Relaxed structures from a DFT study of C on Hf's site near the interface of amorphous HfO2 on amorphous SiO2

They can include metastable forms and reference structures, such as a clean host or a free molecule. Learned potentials proposed many of the starting structures, and made any amorphous part.

A periodic cell (CHf39O150Si35), relaxed in r2SCAN:
225
Lattice="11 0 0 0 11 0 0 0 24.3671" pbc="T T T"
Si 8.014 2.35 0.13
O 5.454 9.729 0.176
C 3.29 0.683 0.31
Hf 8.034 7.185 0.257
O 1.187 3.405 0.538
O 0.812 8.879 0.468
Hf 4.361 7.723 0.829
O 7.089 1.231 0.938
O 2.082 0.513 0.956
O 9.311 2.831 1.037
O 4.018 1.469 1.136
Hf 10.378 4.781 1.2
O 6.401 7.705 1.298
Hf 0.07 10.57 1.304
O 9.012 8.613 1.385
Hf 7.278 9.957 1.373
O 8.586 5.745 1.694
O 9.162 0.075 1.899
Hf 2.251 2.373 2.035
O 3.164 9.023 2.095
O 0.608 5.917 2.232
O 3.458 6.6 2.398
O 0.297 1.389 2.648
Hf 5.669 1.96 2.641
O 4.188 3.411 2.612
O 5.533 10.834 2.796
O 0.263 9.214 2.924
Hf 9.294 1.837 2.972
O 7.383 2.994 2.955
Hf 1.74 7.69 3.103
O 9.873 4.122 3.194
O 7.505 9.276 3.272
O 1.53 3.533 3.439
Hf 7.899 4.917 3.437
Hf 9.387 8.412 3.376
Hf 3.571 10.335 3.508
O 2.66 1.1 3.721
Hf 4.058 5.17 3.706
O 6.025 5.545 3.739
O 8.169 0.644 4.252
Hf 0.407 5.08 4.316
O 10.913 7.17 4.33
O 8.36 6.787 4.396
O 5.5 1.67 4.632
O 2.222 6.005 4.58
O 2.64 8.761 4.602
Hf 6.561 10.262 4.775
Hf 1.211 2.013 4.963
O 10.079 2.283 5.055
O 4.574 10.224 5.21
O 3.896 3.893 5.342
O 9.352 9.208 5.274
O 6.12 8.283 5.418
O 7.732 4.476 5.515
O 0.363 0.18 5.587
O 4.499 6.336 5.603
Hf 6.575 6.359 5.739
O 1.265 3.895 5.821
Hf 9.229 0.333 5.964
O 10.212 5.355 5.991
Hf 9.823 7.352 6.147
Hf 4.103 8.398 6.167
Hf 4.523 2.212 6.304
O 2.477 1.656 6.552
Hf 9.229 3.588 6.587
Hf 2.76 5.165 6.597
O 7.287 10.701 6.597
O 8.43 1.831 7.087
O 8.08 6.9 7.096
O 0.453 8.051 7.118
Hf 0.844 10.084 7.149
O 2.785 9.733 7.378
O 4.907 0.573 7.538
O 3.135 7.033 7.458
O 5.958 2.889 7.584
O 9.823 10.357 7.69
O 3.437 3.691 7.941
O 5.093 8.741 7.911
O 0.008 3.064 7.969
O 1.253 5.512 8.042
O 5.854 5.792 8.065
Hf 6.809 0.982 8.197
O 8.841 4.293 8.425
Hf 1.848 2.251 8.472
O 0.899 0.473 8.61
Hf 1.656 7.433 8.8
Hf 7.804 6.042 8.947
Hf 4.046 10.344 8.958
Hf 5.133 4.006 9.23
Hf 10.823 4.638 9.247
O 9.787 6.483 9.332
Hf 4.909 7.368 9.362
O 3.314 1.265 9.489
O 8.44 1.126 9.622
O 0.406 8.954 9.589
O 6.13 10.447 9.58
O 3.185 8.483 9.673
Hf 10.116 10.785 9.678
O 3.82 5.772 9.915
O 6.942 7.581 9.85
O 5.964 2.191 10.043
O 1.389 3.523 10.247
O 6.908 4.603 10.174
O 1.083 6.288 10.514
Hf 7.954 2.868 10.625
O 9.054 9.287 10.643
O 9.826 3.667 10.877
Hf 10.399 7.694 10.93
O 3.996 3.63 10.987
Hf 7.058 9.362 11.011
O 10.86 0.894 11.078
O 5.125 8.333 11.303
O 3.894 10.575 11.257
Hf 4.182 1.664 11.38
Hf 2.589 5.055 11.427
Hf 0.279 2.595 11.875
O 8.991 6.671 11.987
Si 4.171 9.3 12.215
O 7.315 10.889 12.205
O 2.366 1.888 12.33
O 7.821 2.414 12.493
O 0.345 7.997 12.598
O 5.387 1.567 12.911
O 0.999 4.353 12.938
O 3.485 5.884 12.969
O 7.246 8.231 13.033
O 2.931 8.672 13.036
Si 6.943 1.175 13.101
Si 8.398 7.105 13.403
O 5.188 9.749 13.43
Si 1.849 1.419 13.835
O 0.315 1.885 13.75
O 2.005 10.849 13.989
Si 0.052 7.671 14.143
Si 6.121 8.67 14.185
O 9.622 4.181 14.288
O 7.725 5.927 14.275
Si 0.222 4.597 14.393
Si 4.295 6.023 14.353
O 5.315 7.302 14.413
O 9.457 7.883 14.363
Si 2.326 9.346 14.402
O 5.062 4.607 14.596
O 0.402 6.179 14.605
O 7.293 0.907 14.656
O 2.791 2.162 14.892
O 0.988 8.669 14.985
Si 8.414 4.79 15.215
O 6.963 9.374 15.373
O 3.4 9.299 15.608
O 3.381 6.257 15.688
O 0.733 3.911 15.76
O 7.206 3.858 15.809
Si 7.568 10.846 15.829
Si 5.576 3.921 15.983
O 9.143 10.925 16.236
O 4.929 2.453 16.286
Si 3.374 1.994 16.391
O 9.206 5.426 16.48
O 0.259 1.474 16.802
O 3.043 0.509 16.914
Si 0.87 2.98 17.07
Si 3.3 9.933 17.097
O 6.799 0.239 17.193
O 4.977 4.832 17.204
Si 4.071 6.19 17.164
Si 9.942 0.722 17.408
O 2.467 2.931 17.358
O 5.135 7.383 17.422
O 4.684 9.858 17.841
Si 8.846 5.783 18.014
O 7.418 6.465 18.002
O 2.269 9.059 17.996
O 9.069 1.921 18.1
O 2.936 6.438 18.29
Si 6.108 10.329 18.323
O 0.117 3.531 18.404
Si 6.309 7.462 18.537
O 9.934 6.781 18.648
O 6.934 8.957 18.588
O 10.292 10.691 18.61
O 8.702 4.427 18.871
Si 9.65 3.142 19.003
Si 2.492 7.825 19.049
O 5.881 0.145 19.68
O 1.136 7.483 19.815
O 5.809 6.988 20.003
Si 10.557 7.362 20.015
O 3.581 8.291 20.16
Si 9.876 10.393 20.153
O 9.978 8.806 20.414
O 8.344 10.775 20.463
O 9.67 2.742 20.58
Si 6.933 0.445 20.851
O 7.131 2.039 20.903
O 10.806 0.277 21.128
Si 4.671 7.489 21.056
O 10.198 6.338 21.234
Si 8.406 2.741 21.593
O 3.893 6.24 21.719
O 8.003 4.258 21.924
O 5.425 8.43 22.145
O 6.372 10.892 22.255
O 5.371 4.268 22.488
O 1.456 9.959 22.512
Si 0.574 0.346 22.551
O 1.25 1.887 22.644
O 0.36 4.507 22.743
Si 10.914 6.089 22.655
O 1.036 7.228 22.81
Si 4.072 5.147 22.911
O 8.612 1.97 23.026
O 2.881 4.032 22.955
Si 6.846 4.625 22.995
Si 6.149 9.528 23.079
Si 1.439 3.385 23.243
O 7.026 6.177 23.288
Si 1.625 8.633 23.464
O 3.564 0.354 23.576
O 7.629 9.067 23.683
O 3.163 8.332 23.763
O 10.65 0.242 23.863
O 9.928 6.126 23.982
O 7.097 3.686 24.326
O 4.304 5.907 24.308

A periodic cell (CHf39O150Si35, charge +2), relaxed in r2SCAN:
225
Lattice="11 0 0 0 11 0 0 0 24.3671" pbc="T T T"
Hf 8.491 7.129 0.013
O 7.076 3.547 0.122
O 3.926 1.845 0.219
Si 8.13 2.319 0.22
O 0.735 8.863 0.366
O 1.213 3.402 0.475
Hf 4.135 7.512 0.824
O 6.064 8.461 0.835
O 7.244 1.197 1.049
O 9.404 2.79 1.13
Hf 10.483 4.706 1.301
O 8.723 8.575 1.363
Hf 0.282 10.557 1.424
Hf 7.401 10.177 1.642
O 2.224 0.248 1.661
O 8.718 5.789 1.677
Hf 2.255 2.259 2.065
O 3.139 8.792 2.12
O 9.3 10.964 2.062
O 0.641 5.896 2.285
O 3.366 6.384 2.377
O 4.225 3.169 2.576
O 5.44 10.946 2.668
O 0.327 1.465 2.803
O 0.22 9.048 2.853
Hf 5.8 1.973 2.953
Hf 9.324 1.85 3.092
O 7.49 3.013 3.057
O 9.888 4.126 3.243
Hf 1.723 7.589 3.198
O 1.596 3.569 3.392
Hf 7.904 4.992 3.438
Hf 9.338 8.381 3.413
O 7.399 9.257 3.379
Hf 3.422 10.347 3.355
O 5.972 5.46 3.617
Hf 4.006 5.035 3.735
O 2.781 1.212 3.915
O 8.083 0.626 4.243
Hf 0.397 5.043 4.382
O 8.298 6.8 4.393
O 10.848 7.119 4.36
O 2.197 5.996 4.633
O 2.521 8.808 4.605
O 5.603 1.595 4.847
Hf 6.462 10.246 4.918
Hf 1.218 1.989 4.994
O 10.022 2.275 5.091
O 4.481 10.19 5.077
O 3.859 3.811 5.344
O 9.352 9.184 5.255
O 7.682 4.51 5.517
O 6.054 8.258 5.484
O 0.318 0.176 5.579
O 4.468 6.27 5.565
O 1.253 3.871 5.828
Hf 6.525 6.319 5.834
Hf 9.186 0.313 5.991
O 10.174 5.333 6.035
Hf 9.814 7.336 6.194
Hf 4.032 8.401 6.156
Hf 4.432 2.17 6.426
O 2.399 1.617 6.643
Hf 9.166 3.578 6.632
Hf 2.749 5.139 6.641
O 7.286 10.636 6.66
O 8.36 1.812 7.083
O 8.056 6.921 7.114
O 0.44 8.057 7.113
Hf 0.831 10.094 7.155
O 3.099 7.024 7.43
O 2.763 9.723 7.383
O 4.894 0.506 7.531
O 5.906 2.864 7.636
O 9.805 10.364 7.688
O 3.416 3.653 7.946
O 5.043 8.727 7.904
O 10.957 3.063 7.972
O 1.241 5.498 8.046
O 5.862 5.799 8.01
Hf 6.771 0.983 8.258
O 8.785 4.276 8.46
O 0.868 0.453 8.642
Hf 1.788 2.23 8.551
Hf 1.633 7.431 8.802
Hf 7.792 6.059 8.975
Hf 4.015 10.322 8.992
Hf 5.11 3.999 9.273
Hf 10.793 4.636 9.261
O 9.778 6.488 9.305
Hf 4.892 7.369 9.372
O 3.312 1.256 9.495
O 8.42 1.14 9.629
O 0.389 8.954 9.571
O 6.09 10.44 9.605
O 3.161 8.464 9.678
Hf 10.086 10.793 9.695
O 3.818 5.75 9.883
O 6.917 7.589 9.856
O 5.955 2.187 10.07
O 6.866 4.625 10.188
O 1.354 3.523 10.256
O 1.067 6.294 10.517
Hf 7.938 2.89 10.642
O 9.032 9.285 10.637
O 9.805 3.691 10.893
Hf 10.395 7.709 10.935
O 3.967 3.615 10.994
Hf 7.041 9.363 11.046
O 10.837 0.922 11.071
O 5.1 8.332 11.308
O 3.858 10.565 11.275
Hf 4.158 1.649 11.417
Hf 2.571 5.054 11.434
Hf 0.244 2.606 11.917
O 8.997 6.681 11.985
Si 4.16 9.296 12.239
O 7.324 10.912 12.196
O 2.34 1.897 12.342
O 7.815 2.435 12.506
O 0.325 8.096 12.587
O 5.386 1.565 12.925
O 1.02 4.366 12.932
O 3.507 5.907 12.923
O 7.252 8.245 13.03
Si 6.947 1.185 13.111
O 2.937 8.671 13.084
Si 8.407 7.12 13.405
O 5.204 9.758 13.425
O 0.3 1.885 13.774
Si 1.841 1.438 13.86
O 2.043 10.875 14.012
Si 0.049 7.738 14.132
Si 6.132 8.682 14.195
O 9.645 4.201 14.255
O 7.738 5.939 14.271
Si 4.307 6.036 14.315
Si 0.236 4.651 14.38
O 5.328 7.311 14.403
O 9.452 7.917 14.361
Si 2.34 9.371 14.44
O 0.41 6.235 14.54
O 5.066 4.617 14.561
O 7.322 0.909 14.658
O 2.768 2.217 14.903
O 0.984 8.711 15.003
Si 8.426 4.786 15.19
O 6.976 9.382 15.384
O 3.368 6.272 15.632
O 3.413 9.332 15.65
O 7.21 3.861 15.78
O 0.752 4.01 15.763
Si 7.564 10.861 15.849
Si 5.579 3.946 15.956
O 4.909 2.497 16.295
O 9.122 10.951 16.328
Si 3.351 2.047 16.404
O 9.233 5.395 16.462
O 0.221 1.592 16.762
O 3.008 0.558 16.917
Si 0.856 3.076 17.072
Si 4.064 6.23 17.1
Si 3.271 9.987 17.128
O 6.73 0.258 17.173
O 5.005 4.898 17.162
Si 9.969 0.796 17.429
O 2.449 2.989 17.376
O 5.099 7.46 17.354
O 7.435 6.566 17.85
Si 8.829 5.817 17.964
O 2.229 9.09 17.999
O 4.606 9.935 17.967
O 9.075 1.955 18.174
O 2.925 6.455 18.229
Si 6.064 10.392 18.346
O 0.087 3.618 18.41
Si 6.297 7.498 18.439
O 9.905 6.814 18.625
O 6.866 9.004 18.634
O 10.495 10.807 18.614
O 8.648 4.492 18.873
Si 9.627 3.224 19.024
Si 2.475 7.827 18.998
O 5.919 0.271 19.688
O 1.134 7.471 19.787
O 5.813 6.9 19.876
Si 10.552 7.404 19.966
O 3.577 8.239 20.131
Si 9.963 10.456 20.101
O 8.431 10.921 20.218
O 10.006 8.866 20.354
O 9.651 2.881 20.629
Si 7.056 0.506 20.779
Si 4.682 7.38 20.927
O 7.161 2.083 21.082
O 10.759 0.27 21.248
O 10.215 6.404 21.227
O 3.927 6.133 21.622
Si 8.45 2.836 21.704
O 5.459 8.285 22.053
O 6.701 10.682 22.142
O 8.05 4.337 22.182
O 4.278 1.067 22.428
O 0.529 4.506 22.536
Si 0.085 6.069 22.533
O 1.595 10.051 22.543
Si 0.614 0.371 22.606
O 1.351 1.858 22.618
O 5.454 4.258 22.576
O 1.163 7.25 22.717
Si 6.606 9.189 22.692
O 2.968 3.873 22.815
Si 4.069 5.056 22.816
O 8.001 8.475 22.981
O 8.732 2.012 23.105
Si 1.491 3.366 23.186
Si 6.857 4.592 23.258
Si 1.637 8.67 23.421
C 4.093 1.457 23.489
O 3.188 8.401 23.789
O 10.16 6.046 23.93
O 6.932 6.075 23.858
O 10.837 0.328 24.015
O 4.095 5.79 24.242
O 6.056 9.645 24.297

A periodic cell (CHf39O150Si35, charge +2), relaxed in r2SCAN:
225
Lattice="11 0 0 0 11 0 0 0 24.3671" pbc="T T T"
Si 7.966 2.439 0.242
O 7.118 3.822 0.193
O 1.145 3.323 0.417
O 2.019 0.154 0.484
Hf 3.986 7.698 0.855
O 5.971 8.509 0.854
O 6.904 1.375 0.957
O 9.296 2.86 1.12
Hf 10.547 10.344 1.104
O 8.834 8.921 1.217
Hf 10.521 4.758 1.285
Hf 7.168 10.262 1.599
O 8.922 0.24 1.844
O 9 6.27 1.817
O 3.795 1.196 1.998
Hf 1.93 2.04 2.062
O 0.177 1.076 2.226
O 3.137 9.15 2.198
O 0.799 5.781 2.274
O 3.428 6.69 2.472
O 0.173 8.969 2.545
O 4.418 3.699 2.567
Hf 5.57 2.112 2.711
O 5.725 10.844 2.882
Hf 9.241 1.92 3.067
O 7.447 3.024 3.073
O 9.857 4.17 3.202
O 7.478 9.089 3.246
Hf 1.755 7.757 3.312
Hf 9.299 8.16 3.252
O 1.36 3.299 3.423
Hf 7.925 5.005 3.454
Hf 3.654 10.565 3.464
O 6.085 5.715 3.736
Hf 4.136 5.244 3.77
O 2.218 0.882 3.877
O 8.191 0.576 4.253
Hf 0.47 5.033 4.348
O 10.936 7.142 4.304
O 8.385 6.746 4.482
O 5.265 1.716 4.626
O 2.243 6.012 4.624
O 2.577 8.827 4.724
Hf 6.625 10.1 4.835
O 10.092 2.271 5.014
O 9.357 9.127 5.139
Hf 1.194 1.982 5.192
O 4.643 10.186 5.163
O 3.944 3.95 5.361
O 7.722 4.478 5.475
O 6.168 8.231 5.518
O 4.508 6.373 5.656
O 0.322 0.175 5.769
O 1.349 3.932 5.827
Hf 6.58 6.31 5.876
Hf 9.23 0.266 5.999
O 10.225 5.332 5.97
Hf 9.842 7.357 6.139
Hf 4.098 8.439 6.206
Hf 4.516 2.274 6.408
Hf 9.217 3.593 6.62
Hf 2.807 5.197 6.648
O 7.298 10.662 6.629
O 2.508 1.672 6.68
O 8.453 1.808 7.061
O 8.134 6.902 7.139
O 0.475 8.016 7.121
Hf 0.825 10.043 7.311
O 2.79 9.775 7.43
O 3.159 7.059 7.507
O 4.926 0.592 7.555
O 6.013 2.911 7.622
O 9.765 10.292 7.738
O 0.011 3.082 7.914
O 5.097 8.774 7.94
O 3.484 3.701 7.963
O 5.906 5.811 8.041
O 1.285 5.5 8.075
Hf 6.821 0.986 8.216
O 8.833 4.309 8.423
Hf 1.842 2.259 8.58
O 0.836 0.521 8.697
Hf 1.673 7.421 8.841
Hf 7.837 6.082 9.006
Hf 4.07 10.357 8.999
Hf 10.821 4.641 9.248
Hf 5.149 4.023 9.286
O 9.824 6.488 9.343
Hf 4.91 7.387 9.385
O 3.323 1.271 9.516
O 0.424 8.976 9.55
O 8.441 1.176 9.63
O 6.151 10.475 9.6
O 3.192 8.494 9.706
Hf 10.062 10.842 9.729
O 3.849 5.773 9.925
O 6.944 7.618 9.855
O 5.962 2.217 10.081
O 6.916 4.642 10.206
O 1.362 3.522 10.263
O 1.101 6.301 10.544
Hf 7.936 2.897 10.669
O 9.061 9.308 10.671
O 9.814 3.693 10.878
Hf 10.414 7.728 10.939
O 3.977 3.636 11.004
Hf 7.059 9.381 11.047
O 10.799 0.912 11.159
O 5.128 8.349 11.313
O 3.902 10.59 11.275
Hf 4.157 1.675 11.429
Hf 2.585 5.069 11.461
Hf 0.241 2.621 11.932
O 8.994 6.693 11.953
Si 4.171 9.31 12.232
O 7.318 10.933 12.204
O 2.333 1.903 12.351
O 7.809 2.455 12.534
O 0.34 8.029 12.606
O 5.374 1.591 12.938
O 1.026 4.37 12.962
O 3.504 5.926 12.952
O 7.249 8.237 13.025
O 2.925 8.695 13.049
Si 6.931 1.202 13.119
Si 8.399 7.101 13.38
O 5.202 9.754 13.436
O 0.298 1.917 13.799
Si 1.83 1.444 13.869
O 1.998 10.875 14.007
O 7.72 5.902 14.216
Si 0.046 7.692 14.153
Si 6.133 8.671 14.191
O 9.641 4.185 14.259
Si 4.303 6.036 14.345
Si 0.234 4.62 14.415
O 5.333 7.304 14.429
O 9.445 7.871 14.356
Si 2.315 9.369 14.413
O 5.044 4.606 14.579
O 0.412 6.203 14.605
O 7.261 0.919 14.668
O 2.77 2.204 14.915
O 0.974 8.697 14.995
Si 8.403 4.771 15.166
O 6.986 9.368 15.372
O 3.396 9.324 15.612
O 3.365 6.269 15.661
O 7.194 3.846 15.771
O 0.717 3.965 15.807
Si 7.574 10.849 15.815
Si 5.565 3.925 15.966
O 9.15 10.976 16.189
O 4.909 2.47 16.306
Si 3.349 2.026 16.416
O 9.18 5.41 16.44
O 0.248 1.527 16.811
O 3.003 0.537 16.923
Si 0.853 3.027 17.112
Si 4.044 6.197 17.136
Si 3.277 9.964 17.094
O 6.818 0.216 17.189
O 4.983 4.864 17.18
Si 9.942 0.744 17.379
O 2.451 2.964 17.395
O 5.074 7.419 17.425
O 7.392 6.512 17.927
O 4.648 9.9 17.866
Si 8.798 5.779 17.958
O 2.249 9.074 17.985
O 9.073 1.894 18.166
O 2.89 6.424 18.252
Si 6.079 10.36 18.32
O 0.082 3.549 18.457
Si 6.271 7.465 18.509
O 10.302 10.627 18.505
O 9.883 6.788 18.586
O 6.853 8.972 18.682
O 8.646 4.438 18.844
Si 9.605 3.16 19.037
Si 2.45 7.815 18.995
O 5.875 0.282 19.62
O 1.083 7.503 19.758
Si 10.506 7.365 19.94
O 5.789 6.899 19.961
Si 9.856 10.386 20.036
O 3.542 8.225 20.142
O 8.358 10.885 20.331
O 9.924 8.806 20.384
O 9.56 2.821 20.64
Si 6.95 0.512 20.774
O 10.807 0.293 20.985
O 7.056 2.094 21.043
Si 4.609 7.344 20.971
O 10.177 6.302 21.161
O 3.808 6.101 21.625
Si 8.332 2.844 21.696
O 8.04 4.375 22.122
O 6.443 10.695 22.09
O 5.333 8.228 22.168
O 0.624 4.313 22.325
Si 0.506 0.31 22.422
Si 0.097 5.834 22.397
O 1.372 9.892 22.428
O 1.206 7.009 22.538
O 1.387 1.722 22.599
O 5.535 4.544 22.668
Si 6.488 9.22 22.695
Si 4.055 5.118 22.896
O 3.053 3.832 22.989
O 7.961 8.683 22.956
O 8.522 2.052 23.128
Si 1.548 3.255 23.153
Si 6.985 4.824 23.276
Si 1.236 8.477 23.25
O 3.881 0.185 23.462
O 10.553 0.236 23.715
O 10.235 5.822 23.828
O 7.335 6.282 23.811
O 2.589 8.448 24.121
O 10.855 8.545 24.128
C 2.972 0.134 24.151
O 4.048 6.007 24.243
Hf 8.898 7.427 24.227
O 5.894 9.667 24.289

A periodic cell (CHf39O150Si35, charge +2), relaxed in r2SCAN:
225
Lattice="11 0 0 0 11 0 0 0 24.3671" pbc="T T T"
O 3.602 9.925 0.007
O 7.002 3.763 0.163
Si 7.909 2.425 0.254
O 2.018 7.942 0.343
O 1.125 3.274 0.425
Hf 3.948 7.71 0.671
O 5.942 8.571 0.786
C 2.836 10.184 0.932
O 1.793 10.943 0.893
O 6.837 1.382 0.986
O 9.214 2.905 1.141
Hf 10.522 10.369 1.108
O 8.761 8.911 1.202
Hf 10.516 4.729 1.275
Hf 7.132 10.265 1.621
O 8.867 0.261 1.811
O 8.977 6.247 1.84
O 3.768 1.253 2.01
Hf 1.843 1.93 2.008
O 3.059 9.533 2.093
O 0.813 5.784 2.246
O 0.023 1.12 2.341
O 4.497 3.839 2.499
O 3.585 6.939 2.451
O 0.126 8.951 2.514
Hf 5.504 2.174 2.639
O 5.741 10.835 2.957
Hf 9.2 1.913 3.083
O 7.385 3.029 3.125
O 9.859 4.167 3.206
Hf 1.706 7.753 3.2
Hf 9.264 8.124 3.211
O 7.452 9.023 3.235
O 1.345 3.268 3.381
Hf 7.928 5.002 3.436
Hf 4.168 5.34 3.726
Hf 3.747 10.753 3.7
O 6.118 5.764 3.769
O 2.144 0.864 3.885
O 8.195 0.547 4.275
Hf 0.495 5.029 4.307
O 10.977 7.161 4.281
O 4.91 1.655 4.509
O 2.269 6.045 4.529
O 8.426 6.716 4.485
O 2.745 8.866 4.514
Hf 6.709 10.017 4.867
O 10.07 2.285 5.04
O 9.303 9.114 5.134
Hf 1.158 2.005 5.175
O 4.022 4.016 5.33
O 4.751 10.21 5.318
O 7.728 4.47 5.484
O 6.2 8.187 5.549
O 4.503 6.401 5.643
O 0.318 0.179 5.793
O 1.404 3.957 5.779
O 10.257 5.325 5.943
Hf 6.585 6.265 5.896
Hf 9.235 0.285 6.026
Hf 9.851 7.353 6.11
Hf 4.119 8.433 6.189
Hf 4.478 2.308 6.393
Hf 9.222 3.611 6.615
Hf 2.838 5.215 6.613
O 2.497 1.691 6.661
O 7.317 10.663 6.662
O 8.447 1.829 7.068
O 8.163 6.876 7.132
O 0.488 8.025 7.093
Hf 0.816 10.049 7.341
O 2.788 9.778 7.389
O 3.169 7.07 7.492
O 4.917 0.634 7.555
O 6.011 2.933 7.585
O 9.765 10.298 7.756
O 0.038 3.096 7.887
O 3.494 3.712 7.926
O 5.102 8.782 7.931
O 1.306 5.504 8.049
O 5.919 5.813 8.024
Hf 6.812 1.01 8.212
O 8.851 4.304 8.441
Hf 1.849 2.262 8.574
O 0.839 0.535 8.72
Hf 1.68 7.418 8.819
Hf 7.864 6.094 9.004
Hf 4.075 10.364 8.976
Hf 10.849 4.651 9.236
Hf 5.165 4.029 9.265
O 9.85 6.497 9.327
Hf 4.916 7.393 9.372
O 3.335 1.282 9.512
O 0.441 8.977 9.531
O 8.454 1.188 9.619
O 6.144 10.486 9.589
O 3.197 8.499 9.685
Hf 10.054 10.855 9.743
O 6.953 7.63 9.829
O 3.86 5.772 9.905
O 5.986 2.232 10.051
O 6.92 4.662 10.194
O 1.382 3.52 10.253
O 1.117 6.293 10.523
Hf 7.971 2.928 10.633
O 9.075 9.298 10.665
O 9.849 3.707 10.872
Hf 10.442 7.729 10.931
O 3.998 3.637 10.992
Hf 7.066 9.383 11.026
O 10.8 0.912 11.177
O 5.136 8.348 11.294
O 3.91 10.592 11.265
Hf 4.182 1.677 11.423
Hf 2.605 5.068 11.449
Hf 0.262 2.623 11.934
O 9.027 6.674 11.93
Si 4.192 9.315 12.222
O 7.363 10.944 12.152
O 2.359 1.9 12.35
O 7.844 2.474 12.493
O 0.386 8.002 12.594
O 5.423 1.585 12.917
O 3.519 5.934 12.935
O 1.049 4.366 12.966
O 7.281 8.222 12.983
Si 6.988 1.208 13.077
O 2.964 8.699 13.063
Si 8.433 7.091 13.357
O 5.25 9.756 13.404
O 0.32 1.91 13.796
Si 1.854 1.441 13.87
O 2.033 10.874 14.019
Si 0.085 7.681 14.144
O 7.748 5.904 14.203
Si 6.172 8.662 14.154
O 9.661 4.184 14.254
Si 4.323 6.043 14.326
O 9.48 7.869 14.325
Si 0.254 4.612 14.423
O 5.362 7.304 14.398
Si 2.356 9.37 14.429
O 7.388 0.906 14.603
O 5.053 4.608 14.559
O 0.434 6.194 14.618
O 2.784 2.208 14.916
O 1.01 8.687 14.988
Si 8.416 4.764 15.157
O 7.046 9.349 15.321
O 3.396 6.293 15.646
O 3.439 9.328 15.631
O 7.201 3.835 15.739
O 0.718 3.947 15.817
Si 7.611 10.835 15.77
Si 5.577 3.929 15.947
O 4.918 2.482 16.299
O 9.154 10.921 16.267
Si 3.364 2.027 16.417
O 9.168 5.389 16.449
O 0.249 1.505 16.822
O 3.039 0.534 16.922
O 6.723 0.234 17.047
Si 0.856 3.005 17.121
Si 4.082 6.219 17.119
Si 3.298 9.962 17.119
O 5.01 4.879 17.158
Si 9.97 0.705 17.431
O 2.456 2.952 17.399
O 5.12 7.435 17.404
Si 8.801 5.736 17.977
O 7.396 6.47 17.987
O 2.24 9.068 17.971
O 4.633 9.901 17.966
O 9.086 1.846 18.214
O 2.936 6.439 18.241
Si 6.111 10.378 18.249
O 0.091 3.518 18.472
Si 6.313 7.506 18.492
O 9.9 6.74 18.583
O 6.936 9.005 18.556
O 10.385 10.618 18.566
O 8.656 4.391 18.859
Si 2.449 7.812 18.986
Si 9.622 3.122 19.07
O 6.053 0.326 19.531
O 1.096 7.446 19.745
Si 10.523 7.3 19.945
O 5.824 7.052 19.982
O 3.514 8.258 20.142
Si 9.987 10.335 20.108
O 9.947 8.74 20.39
O 8.525 10.916 20.453
Si 7.058 0.492 20.75
O 9.601 2.786 20.677
Si 4.585 7.383 20.963
O 0.056 0.104 21.053
O 7.1 2.069 21.064
O 10.189 6.207 21.136
O 3.802 6.08 21.524
Si 8.367 2.811 21.734
O 6.439 10.623 21.977
O 8.058 4.34 22.157
O 5.222 8.223 22.249
O 0.579 4.21 22.36
Si 0.057 5.739 22.408
Si 0.684 0.176 22.534
O 5.52 4.508 22.563
O 1.173 6.914 22.561
Si 6.485 9.177 22.635
O 1.51 1.623 22.679
O 1.476 9.711 22.692
Si 4.048 5.095 22.792
O 7.926 8.534 22.796
O 3.031 3.841 22.968
O 8.518 2.013 23.17
Si 1.563 3.18 23.167
Si 6.937 4.779 23.255
Si 1.089 8.298 23.422
O 10.59 0.219 23.719
O 10.166 5.765 23.828
O 7.24 6.223 23.841
O 10.608 8.493 24.033
O 4.07 6.035 24.114
Hf 8.8 7.405 24.208
O 6.093 9.719 24.226
